compound; symmetry; functional; remark; highest zone-center phonon frequency [cm-1]
PrZn2Al2; I4/mmm; DFT-r2SCAN; without LO-TO splitting; 274